{"formula": "Pca2₁ Hf0.5Zr0.5O2 with 6.25% Ce on the cation sites", "case": "ε = +1% (biaxial), (111) film, Hf15Zr15Ce2O64 SQS supercell, uniform P reversal along the tetragonal-mediated path", "xc": "DFT (LDA)", "remark": "not checked against measurements", "activation barrier for ferroelectric switching [meV per formula unit]": 39.6, "reaction energy of polarization switching, E_final − E_initial, without dopant rearrangement [meV per formula unit]": -0.7, "spontaneous polarisation along c, taken as half the switched charge [μC cm⁻²]": 51.5}
{"formula": "polar orthorhombic (Pca21) Hf0.5Zr0.5O2 with Al on 6.25% of the cation sites and compensating vacancies on 1.56% of the O sites", "case": "(001) film at -1% biaxial strain, one quasi-random Hf15Zr15Al2O63 cell, uniform polarization reversal with oxygen crossing the cation planes, through Pbcm", "xc": "DFT (LDA)", "remark": "not checked against measurements", "activation barrier for ferroelectric switching [meV per formula unit]": 132.6, "reaction energy of polarization switching, E_final − E_initial, without dopant rearrangement [meV per formula unit]": 12.8, "spontaneous polarisation along c, taken as half the switched charge [μC cm⁻²]": 71.1}
{"formula": "Ca and Hf co-doped wurtzite AlN (12.5% and 12.5% of cation sites, respectively)", "case": "zero external stress, single Al36Ca6Hf6N48 SQS cell, concerted ferroelectric switching via layered hexagonal geometry", "xc": "r²SCAN+rVV10", "remark": "not checked against measurements", "activation barrier for ferroelectric switching [meV per formula unit]": 166.0, "reaction energy of polarization switching, E_final − E_initial, without dopant rearrangement [meV per formula unit]": -10.3, "spontaneous polarisation along c, taken as half the switched charge [μC cm⁻²]": 116.2}
{"formula": "In-doped wurtzite AlN with In on 25% of cation sites", "case": "zero external stress, single Al36In12N48 SQS cell, concerted ferroelectric switching via layered hexagonal geometry", "xc": "HSE06 on r²SCAN+rVV10 geometries", "remark": "not checked against measurements", "activation barrier for ferroelectric switching [meV per formula unit]": 333.4}
{"formula": "wurtzite ZnO with Be on 50% of the cation sites", "case": "stress-free, one quasi-random Zn24Be24O48 cell, uniform polarization reversal through the layered hexagonal structure", "xc": "DFT (r2SCAN)", "remark": "not checked against measurements", "activation barrier for ferroelectric switching [meV per formula unit]": 215.0, "reaction energy of polarization switching, E_final − E_initial, without dopant rearrangement [meV per formula unit]": -3.0, "spontaneous polarisation along c, taken as half the switched charge [μC cm⁻²]": 100.6}
{"formula": "Ca and Ge co-doped wurtzite AlN (8.33% and 8.33% of cation sites, respectively)", "case": "zero external stress, single Al40Ca4Ge4N48 SQS cell, concerted ferroelectric switching via layered hexagonal geometry", "xc": "DFT (r2SCAN)", "remark": "not checked against measurements", "activation barrier for ferroelectric switching [meV per formula unit]": 263.3, "reaction energy of polarization switching, E_final − E_initial, without dopant rearrangement [meV per formula unit]": 3.9, "spontaneous polarisation along c, taken as half the switched charge [μC cm⁻²]": 131.4}
{"formula": "wurtzite AlN with B on 4.17% of the cation sites", "case": "(0001) film at 0% biaxial strain, one quasi-random Al46B2N48 cell, lowest unconstrained path found for polarization reversal in 48 formula units", "xc": "DFT (LDA)", "remark": "not checked against measurements", "activation barrier for ferroelectric switching [meV per formula unit]": 88.7}
{"formula": "polar orthorhombic (Pca21) Hf0.5Zr0.5O2 with Gd on 6.25% of the cation sites and compensating vacancies on 1.56% of the O sites", "case": "(001) film at -3% biaxial strain, one quasi-random Hf15Zr15Gd2O63 cell, uniform polarization reversal with the polar and spacer layers swapping roles", "xc": "DFT (r2SCAN)", "remark": "not checked against measurements", "activation barrier for ferroelectric switching [meV per formula unit]": 55.7, "reaction energy of polarization switching, E_final − E_initial, without dopant rearrangement [meV per formula unit]": 28.1, "spontaneous polarisation along c, taken as half the switched charge [μC cm⁻²]": 56.8}
{"formula": "Dy-doped wurtzite AlN with Dy on 8.33% of cation sites", "case": "zero external stress, single Al44Dy4N48 SQS cell, concerted ferroelectric switching via layered hexagonal geometry", "xc": "HSE06 on r²SCAN+rVV10 geometries", "remark": "not checked against measurements", "activation barrier for ferroelectric switching [meV per formula unit]": 220.5}
{"formula": "Al-doped polar orthorhombic (Pca2_1) ZrO2 with Al on 6.25% of cation sites, compensating vacancies on 1.56% and uncompensated vacancies on 3.12% of the O sites", "case": "zero stress, one Zr30Al2O61 SQS supercell, coherent switching path through the t-phase", "xc": "DFT (PBEsol)", "remark": "not checked against measurements", "activation barrier for ferroelectric switching [meV per formula unit]": 70.1, "reaction energy of polarization switching, E_final − E_initial, without dopant rearrangement [meV per formula unit]": 66.6, "spontaneous polarisation along c, taken as half the switched charge [μC cm⁻²]": 50.5}
{"formula": "wurtzite AlN with Zn on 12.5% of the cation sites and Si on 12.5% of the cation sites", "case": "stress-free, one quasi-random Al36Zn6Si6N48 cell, uniform polarization reversal through the layered hexagonal structure", "xc": "DFT (r2SCAN)", "remark": "not checked against measurements", "activation barrier for ferroelectric switching [meV per formula unit]": 298.1, "reaction energy of polarization switching, E_final − E_initial, without dopant rearrangement [meV per formula unit]": -1.4, "spontaneous polarisation along c, taken as half the switched charge [μC cm⁻²]": 136.9}
{"formula": "polar orthorhombic (Pca21) HfO2 with Ca on 3.12% of the cation sites and compensating vacancies on 1.56% of the O sites", "case": "(111) film at +2% biaxial strain, one quasi-random Hf31CaO63 cell, uniform polarization reversal through the tetragonal structure", "xc": "DFT (LDA)", "remark": "not checked against measurements; the tetragonal structure is no minimum here, so the path may pass by others", "activation barrier for ferroelectric switching [meV per formula unit]": 43.7, "reaction energy of polarization switching, E_final − E_initial, without dopant rearrangement [meV per formula unit]": 9.9, "spontaneous polarisation along c, taken as half the switched charge [μC cm⁻²]": 47.6}